DFT results

* Co8Fe2Nb (C2/m, No. 12): HSE06 net magnetization 1.8 μB per atom
* AlAu3Mn (P21/m, No. 11): r2SCAN net magnetization 0.8 μB per atom
* Co4MnTiSi2 (P4/nmm, No. 129): PBEsol net magnetization 0.9 μB per atom
* Bi5V2O12 (C2/m, No. 12), spins antiparallel between neighbouring (110) planes: HSE12s net magnetization 0.1 μB per atom